Computed values

According to r2SCAN+rVV10, C25H24AgN8O3P (P1, No. 1) has an electrons per atom (filled shells, Ag 4d) of 9.8, a band centre from the valence band top (filled shells, Ag 4d) of -1.98 eV, an electrons per atom (filled shells, C 2p) of 2.8, a band centre from the valence band top (filled shells, C 2p) of -4.91 eV, an electrons per atom (filled shells, P 3p) of 2.8 and a band centre from the valence band top (filled shells, P 3p) of -3.65 eV.
At the r2SCAN level, AgNi4Se8 (F-43m, No. 216) shows an electrons per atom (filled shells, Ag 4d) of 9.7, a band centre from the Fermi level (filled shells, Ag 4d) of -4.78 eV, an electrons per atom (filled shells, Ni 3d) of 8.6, a band centre from the Fermi level (filled shells, Ni 3d) of -2.90 eV, an electrons per atom (filled shells, Se 4p) of 4.4 and a band centre from the Fermi level (filled shells, Se 4p) of -3.75 eV.
According to r2SCAN, CaIn3 (P63/mmc, No. 194) has an electrons per atom (filled shells, In 5s) of 1.3, a band centre from the Fermi level (filled shells, In 5s) of -5.04 eV, an electrons per atom (filled shells, In 5p) of 2.1 and a band centre from the Fermi level (filled shells, In 5p) of -2.78 eV.
According to r2SCAN, Ba3Rh3In (Cmcm) has an electrons per atom (filled shells, In 5p) of 2.2 and a band centre from the Fermi level (filled shells, In 5p) of -2.29 eV.